DFT results

- pristine Ru(0001), Ru atom (bonded to 10 C) of intact adsorbed Ru(EtCp)2, coverage 0.99 per nm²: r2SCAN ΔSCF on r2SCAN+rVV10 geometries (remark: its lab check passed, but had no case like this; at best metastable, as a reacted form is lower; a charge-transfer final state, so the main line may lie higher; less sure for a transition metal in a compound) Ru 3d5/2 core-level binding energy (CLBE, Fermi-level reference, aligned to one measured peak) 280.43 eV, Ru 3d5/2 chemical shift referenced to the substrate's own Ru 3d5/2 line 0.43 eV, Ru 3d5/2 final-state shift vs. the substrate line 0.90 eV